Compound  Symmetry  Functional  Remark  Result
Al2SnSe  I-42d  GGA-PBEsol  doubtful  harmonic average of the effective mass of holes over crystal directions 0.479 m₀
orthorhombic Be4ZnCd3S2Te6  No. 42  HLE16  -  harmonic average of the effective mass of holes over crystal directions 0.445 m₀
tetragonal zirconium germanate  No. 125  GGA-PBEsol  doubtful  harmonic average of the effective mass of holes over crystal directions 2.789 m₀
VGeO4  I41md  r²SCAN  -  harmonic average of the effective mass of holes over crystal directions 3.916 m₀; largest on-site spin moment 1.022 Bohr magnetons; median of the optical transition energies 5.601 eV
BaI4  P-1  r²SCAN+D3(BJ)-ATM  doubtful  harmonic average of the effective mass of holes over crystal directions 1.310 m₀
monoclinic Cd2Al8As7PS2  No. 6  PBEsol+D3(BJ)  -  harmonic average of the effective mass of holes over crystal directions 0.279 m₀
monoclinic CaSn3GeO9  No. 5  r²SCAN  doubtful  harmonic average of the effective mass of holes over crystal directions 4.718 m₀
monoclinic Sr3Ca3HfO8  No. 12  r²SCAN  doubtful  harmonic average of the effective mass of holes over crystal directions 1.212 m₀
CsRb3Cd4O2Se4  P1  GGA-PBEsol  -  harmonic average of the effective mass of holes over crystal directions 0.558 m₀; E_mix (ref. Cs2Cd2OSe2 and Rb2Cd2OSe2, both C2/m) 1.912 meV/atom
Ag2CuTaTe4  P-42m  GGA-PBEsol  -  harmonic average of the effective mass of holes over crystal directions 0.499 m₀; Voigt–Reuss–Hill shear modulus 14.19 GPa; aggregate Young's modulus Y (VRH) 36.00 GPa; elastic stiffness coefficient c11 49.45 GPa; elastic stiffness coefficient c12 12.62 GPa; elastic stiffness coefficient c13 14.30 GPa
orthorhombic Rb2MgHF3  No. 71  MS0  -  harmonic average of the effective mass of holes over crystal directions 2.336 m₀
tetragonal Cs2ThI2Br4  No. 139  BEEF-vdW  doubtful  harmonic average of the effective mass of holes over crystal directions 1.557 m₀
Ca5ZnO6  C2/m  GGA-PBEsol  -  harmonic average of the effective mass of holes over crystal directions 1.103 m₀; Voigt–Reuss–Hill shear modulus 67.21 GPa; aggregate Young's modulus Y (VRH) 170.3 GPa; Poisson's ratio (Hill) 0.267; longitudinal acoustic velocity (polycrystalline average) 7.377 km s⁻¹
tetragonal magnesium thioaluminate  No. 121  DFT-LDA  -  harmonic average of the effective mass of holes over crystal directions 1.057 m₀
monoclinic Pb4SnSe3TeS  No. 6  r²SCAN  doubtful: the gap is so narrow that the bands may be inverted  harmonic average of the effective mass of holes over crystal directions 0.133 m₀
monoclinic Ga3Al2As3PSb  No. 5  r²SCAN  -  harmonic average of the effective mass of holes over crystal directions 0.201 m₀; E_mix (ref. Ga3Al2P4Sb and Ga3Al2As4Sb, both Imm2) 3.494 meV/atom